Computed values

We ran r2SCAN+rVV10 on amorphous Zn52Ga24Al17Zr7 oxide (remark: a learned potential made the glass) and found that its mass density is 4.939 g/cm^3, its Young's modulus is 99.823 GPa, its mean coordination of the cations is 4.411, its average bond distance is 1.937 Å and its formation energy E_f is -2.158 eV atom⁻¹.